Calculated properties

## VMo₂NbS₈ (P6̄m2, no. 187)
LDA results
density of states within about 0.4 eV of the Fermi energy: 0.382 states/eV per atom
maximum site-projected spin moment: 0.000 μ_B

## SnZn₇S₄Se₄ (Cmmm, no. 65)
PBEsol results
density of states within about 0.4 eV of the Fermi energy: 0.097 states/eV per atom